Calculated properties

| compound | space group | system | functional | remark | result |
|---|---|---|---|---|---|
| gas-phase dissociative electron attachment e⁻ + B(vinyl)Cl2 → BCl2⁻ + C2H3 | - | - | B2GP-PLYP-D3(BJ)//ωB97X-D3(BJ) | not checked against measurements | thermochemical threshold at 0 K 3.74 eV |
| α-cristobalite SiO2(101) with 4.9 NH2 per nm² | - | band of the rock of CH3 bonded to C (mixed with the rock of CH3 bonded to N; rock of CH2 bonded to C and N; the highest in wavenumber of 4 such; one mode per cell) at the reacting site after the step N-H* + Hf(NEtMe)4 → N-Hf(NEtMe)3* + HNEtMe, 1.6 nm² cell | r²SCAN+rVV10 | one of several forms of this termination; the product may have lower forms | assigned motion's contribution to the vibrational band 26 % |
| gas-phase dissociation SnMe(NMe2)⁻ → SnMe⁻ + NMe2 | - | - | ωB97M-V//ωB97X-D3(BJ) | not checked against measurements | fragmentation energy at 0 K 2.29 eV |
| a-BN with sp² hybridization | - | reaction B-N + H2 → B-H + H-N of one molecule with one B-N bond, precursor complex for attack at the B of one BN3 unit, on a typical 1.46 Å bond whose leaving N is shared by 3 B at 119° and 129° to it | r²SCAN+rVV10 | the glass is a bond-switching model | net Bader charge of the boron atom under attack 2.26 e; Bader charge of the leaving nitrogen -2.28 e; net Bader charge on the reacting molecule's attacking H -0.03 e; transferred-H Bader charge 0.02 e |
| Rh_i in amorphous W50Si20N30 | - | relaxed from the largest voids, site-averaged | DFT (r2SCAN) | this method missed its lab check; a learned potential made the glass; single hops understate the barrier to diffusion | lowest barrier for a single hop 1.42 eV; transition-state solution energy for the easiest hop, relative to bulk rhodium 1.53 eV |
| amorphous indium gallium oxide with an atomic In:Ga ratio of 1:5 | - | Ga atom (with a share of the trapped electrons; neighbours O at 1.91, 1.92 and 1.96 Å; nearest metal Ga at 2.57 Å; 1.44 Å from the defect) at an O vacancy (charge 0; the missing O was bonded to 3 Ga; nearest metals Ga at 1.4 Å, Ga at 1.5 Å, Ga at 2.3 Å, Ga at 2.7 Å and Ga at 3.4 Å) | DFT (r2SCAN) | such values missed their lab check; a learned potential made the glass; includes a lasting rearrangement of the glass; the sign means little, as η is near 1 | ⁷¹Ga quadrupole coupling C_Q (eQV_zz/h) -16.3 MHz; quadrupolar asymmetry 0.90 |
| the Al adatom on Al-terminated Os2Al3-type Ru2Al3(101) | - | ideal cut, lowest-energy termination | DFT (PBEsol) | not checked against measurements; this ideal face wouldn't be stable in equilibrium; uses lower magnetic states in which it wasn't relaxed | effective formation energy, measured from the perfectly stoichiometric bulk crystal at 300 °C -0.25 eV |
| CHCHCCH adsorbed on θ-CuAl2(001) with Al termination | - | - | r²SCAN+rVV10//rev-vdW-DF2 | the same calculation in rev-vdW-DF2 missed its lab check | reaction energy of formation from gaseous CH4 and gaseous H2 5.38 eV |
| Co(0001) with adsorbed C2H2 | - | - | RPBE//rev-vdW-DF2 | the same calculation in rev-vdW-DF2 missed its lab check on binding energies | harmonic ΔG_ads at 200 °C, 10 Pa -0.85 eV; harmonic ΔG_ads at 300 °C, 10 Pa -0.59 eV; harmonic ΔG_ads at 400 °C, 10 Pa -0.34 eV |
| bare W(110) | - | ordered monolayer of the alcohol C18H38O (R-OH → RO* + ½ H2, R = octadecyl), 3.54 molecules per nm², 1 per cell | rev-vdW-DF2 | this kind of calculation missed its lab check | coating thickness t (highest atom of the surface before coating to highest atom of the monolayer, H ignored) 15.9 Å |
| gaseous SiMe2I2 | - | name: diiododimethylsilane | binary-encounter-Bethe (BEB) theory on Hartree-Fock orbitals with an ωB97M-V threshold | not checked against measurements | kiz (Maxwellian, Te = 2 eV) 8e-16 m³/s; kiz (Maxwellian, Te = 3 eV) 5.9e-15 m³/s; kiz (Maxwellian, Te = 5 eV) 3.4e-14 m³/s; kiz (Maxwellian, Te = 10 eV) 1.6e-13 m³/s |
| non-crystalline In–Ga–Zn oxide with [In]:[Ga]:[Zn] = 2:1:3 | - | Zn atom (neighbours O at 1.89, 1.96 and 2.16 Å; H at 1.69 Å; nearest metal Ga at 2.64 Å; 1.69 Å from the defect) at an O vacancy holding one H (charge 0; as H on metal; the missing O was bonded to 2 In, 1 Ga and 1 Zn; nearest metals Zn at 2.1 Å, In at 2.2 Å, In at 2.2 Å, Ga at 2.2 Å and Zn at 3.4 Å) | LAK on r²SCAN geometries | not checked against measurements; a learned potential made the glass; the isotropic part lacks core polarization; this form is never the stable one in HSE06 | ⁶⁷Zn isotropic hyperfine parameter A_iso 40.8 MHz; principal ⁶⁷Zn hyperfine coupling constant of smallest magnitude 36.8 MHz; ⁶⁷Zn hyperfine coupling Ayy (intermediate-magnitude principal value) 38.2 MHz; principal ⁶⁷Zn hyperfine coupling constant of largest magnitude 47.3 MHz |
| Pt7Cu | Fm-3m | r2SCAN structure | LAK | - | areal ballistic conductance for transport normal to the (001) plane 1.47 ×10¹⁵ S/m²; areal ballistic conductance for transport normal to the (110) plane 1.46 ×10¹⁵ S/m²; areal ballistic conductance for transport normal to the (111) plane 1.38 ×10¹⁵ S/m² |
| Rh | Fm-3m | Ni_Rh center | optB86b-vdW on r²SCAN geometries | not checked against measurements | impurity formation energy of Ni with μ_Ni = E_bulk(Ni) 0.26 eV |
| wurtzite GaN | - | Va_Ga-Al_Ga complex, charge -1, spin 1, about C1 symmetry, nucleus: Ga with 4 N at 1.92 to 1.95 Å, 1.93 Å from the atom with the most spin | DD-PBE0 on HSE06 geometries | the isotropic part lacks core polarization | gallium-69 contact hyperfine constant -45.6 MHz; ⁶⁹Ga anisotropic hyperfine parameter b (A∥ = a + 2b) 1.47 MHz |
| La2Sn5 | Cmmm | crystal structure from r2SCAN, cell edges a, c, b in order of increasing length | DFT (PBEsol) | - | average Fermi velocity 5.74 ×10⁵ m/s |
| zinc-blende GaSb | - | Cr_i center, dopant-favourable growth limit, μ_Cr − μ_Cr(elemental) = -0.08 eV | r²SCAN+rVV10 with HSE06 band edges | an unsure finite-size correction; a lower state may be missing; not checked against measurements | formation energy (charge +1, Fermi level at VBM) 1.25 eV; defect formation energy at mid-gap 1.69 eV |
| Si–Ge bond oxidation in SiH(GeH3)2-GeH3 (SiGe cluster model) by aqueous H2O2 | - | single-step oxidation in 1 M etchant, 3 extra water molecules treated explicitly | ωB97M-V/C-PCM//B3LYP-D4 | this method missed its lab check; the change with temperature is unreliable; ωB97M-V's barriers for Ge and SiGe are far above those from measured etch rates | log10 of the pseudo-first-order Eyring rate constant per bond in s⁻¹ at 80 °C and 1 mol/L etchant -11.5 |
| cleavage of the Si–Ge bond by aqueous F⁻ in the SiH3-GeH3 cluster model of SiGe | - | plus 3 explicit H2O, etchant conc. 1 M, proceeding associatively | ωB97M-V/C-PCM//B3LYP-D4 | this method missed its lab check; no saddle was found, so a constrained structure stands in for it | free energy of the Si–O bond-forming transition state TS3 relative to the isolated reactants at 25 °C 53.9 kJ mol⁻¹ |
| amorphous indium zinc oxide with an atomic In:Zn ratio of 1:3 | - | In atom (neighbours O at 2.09, 2.13, 2.19, 2.20 and 2.28 Å; H at 2.00 Å; nearest metal Zn at 2.82 Å; 2.0 Å from the defect) at interstitial H (charge -1; as H on metal; nearest metals In at 2.0 Å, In at 2.1 Å, Zn at 2.4 Å, Zn at 2.6 Å and Zn at 2.7 Å) | LAK ΔSCF on r²SCAN geometries | not checked against measurements; a learned potential made the glass; usually not the lowest form at this charge; without the cell's charged background, about 0.2 eV higher per unit of positive charge | In 3d core-level binding energy shift relative to the In average in the defect-free film -0.39 eV |
| Si | Fd-3m | ordered alloy with Ge substituting for 1 of 2 Si atoms, cell formula SiGe, SG F-43m, charge 0, tensile axis [111], other σij = 0 | DFT (r2SCAN) | - | bond distance r_Si–Ge (bond with the largest elongation, ε_tensile = 0%) 2.402 Å; bond distance r_Si–Ge (bond with the largest elongation, ε_tensile = 1%) 2.417 Å; bond distance r_Si–Ge (bond with the largest elongation, ε_tensile = 2.5%) 2.441 Å; bond distance r_Si–Ge (bond with the largest elongation, ε_tensile = 5%) 2.487 Å; bond distance r_Si–Ge (bond with the largest elongation, ε_tensile = 7.5%) 2.537 Å; bond distance r_Si–Ge (bond with the largest elongation, ε_tensile = 10%) 2.593 Å |
| organosilicate glass (SiCOH) with one methyl group to each Si (modelled as Si22C22O33H66) | - | one N2 molecule, at one cell's bottleneck, centred 1.94 Å from the nearest atom of the undisturbed glass, closest contact N to H 2.44 Å, at the transition state | r²SCAN+rVV10 | the glass is a bond-switching model; what the saddle joins is unconfirmed; a lower path may be missing; the top is approximate, as no saddle converged | q_Bader(molecule) -0.02 e; molecular bond distance d_mol 1.112 Å; maximum atomic displacement of the glass 1.22 Å; glass strain energy 0.25 eV |
| bare Mo(110) surface | - | C atom (in C10H9ClHf; bonded to H, 2 C and Hf, and to Mo of the surface; one of 2 alike) of reacted HfCp2Cl2 (split into C10H9ClHf (on Mo), H (on Mo) and Cl (on Mo)), surface coverage 0.89 nm⁻² | PBEsol ΔSCF on r²SCAN+rVV10 geometries | not checked against measurements; other products may be lower | core-level C 1s binding-energy shift (relative to C bonded to H, 2 C and Hf in gaseous HfCp2Cl2, after adding the adsorbate-free surface's work function) -1.39 eV |
| added chlorine atom in amorphous MoN | - | mean of the per-cell values | DFT (r2SCAN) | not checked against measurements; a site's energy may be too low, if the glass itself settled; a most stable site has a host atom moved to another place, and a lower one may have been missed; the glass itself settled at a site, which makes this unsure; leaves out a cell with no converged saddle; a learned potential made the glass | zero-point correction to the activation energy of diffusion 0.01 eV |
| gas-phase reaction Ti(NMe2)3 → Ti(NMe2)2 + NMe2 | - | - | a collision-limit estimate on r²SCAN-D4//PBE0-D3(BJ) | not checked against measurements | upper bound on log10(k∞/s⁻¹) at 200 °C -16.6; upper bound on log10(k∞/s⁻¹) at 300 °C -10.3; upper bound on log10(k∞/s⁻¹) at 400 °C -5.9 |
| B4 ZnO | - | Ru_Zn center, charge +1, spin 5/2, about C3v symmetry, nucleus: Ru with 4 O at 2.04 to 2.05 Å, part of the defect and with the most spin | r²SCAN on HSE06 geometries | - | integrated spin magnetization in the atom's Voronoi volume 3.669 electrons |
| rutile GeO2 | P42/mnm | vacancy of Ge, charge -1, spin 1/2, about Cs symmetry, nucleus: O with 1 O at 1.33 Å and 2 Ge at 1.93 to 2.03 Å, 1.33 Å from the atom with the most spin | hybrid DFT (HSE06) | the state is in doubt | oxygen-17 hyperfine interaction tensor eigenvalue closest to zero 8.99 MHz; ¹⁷O HFC principal value Aii (second largest in magnitude) 14.0 MHz; ¹⁷O A-tensor eigenvalue of largest magnitude -79.8 MHz; core spin-polarisation contribution to A_iso(¹⁷O) 23.0 MHz |
| 4H-SiC | - | Si_C center, 4H polytype, charge +1, spin 1/2, on the quasi-cubic site of C, about C1 symmetry, nucleus: Si with 3 C at 1.85 to 1.87 Å and 1 Si at 2.22 Å, 2.22 Å from the atom with the most spin | PBEsol on HSE06 geometries | the isotropic part lacks core polarization | isotropic ²⁹Si hyperfine parameter A_iso -7.12 MHz; anisotropic HF interaction constant b for ²⁹Si (defined by A∥ = a + 2b) -13.8 MHz |
| dicobalt hexacarbonyl tert-butylacetylene adsorbed on fluorinated α-Al2O3(0001), with 15.3 bridging F per nm² | - | coverage 0.73 per nm², intact | ωB97M-V//r²SCAN+rVV10 | not checked against measurements | adsorption energy (negative if bound) -0.76 eV |
| LaCu4P3 | P4/nmm | r2SCAN-optimized geometry | PBEsol + Boltzmann transport with a constant relaxation time | the same calculation in r2SCAN missed its lab check on Hall coefficients for a constant mean free path; a component's sign depends on the scattering that is assumed | low-field Hall coefficient R0 for H ∥ a at T = 295 K 8.64 ×10⁻¹⁰ m³/C; ordinary Hall coefficient R0 in the low-field limit (T = 295 K, H ∥ c, negative for electrons) -2.25 ×10⁻¹⁰ m³/C; 295 K ordinary Hall coeff. (low field, avg. over directions, − for electrons, + for holes) 5.01 ×10⁻¹⁰ m³/C |
| atomic P adsorbed on Mo/N-terminated β-Mo2N(001) | - | - | RPBE//rev-vdW-DF2 | the same calculation in rev-vdW-DF2 missed its lab check | reaction energy of formation from gaseous PH3 and gaseous H2 -2.02 eV |
| bare Cu(111) versus amorphous SiO2 with 4.1 OH per nm² | - | initial uptake of tetrakis(ethylmethylamido)hafnium after the inhibitor butanethiol (100 Pa; a full layer wherever it stays), precursor at 10 Pa | transition-state theory on rev-vdW-DF2//r²SCAN+rVV10 (no better than guessing on published processes) | this method missed its lab check on sticking probabilities; first steps on ideal surfaces, not a film's selectivity; one patch of a glass that a learned potential made; the limits are for a further step that takes 1 s or no time; the slab has a lower form; this approach missed its lab check on selectivity; uptake on Cu(111) is rough; uptake on SiO2 may be too high | lower limit of log10 of the uptake-rate ratio Cu(111)/SiO2 at 150 °C -41.7; lower limit of log10 of the uptake-rate ratio Cu(111)/SiO2 at 250 °C -35.3; upper bound for the uptake rate on Cu(111) relative to that on SiO2, as log10, at 150 °C -28.1; upper bound for the uptake rate on Cu(111) relative to that on SiO2, as log10, at 250 °C -24.3 |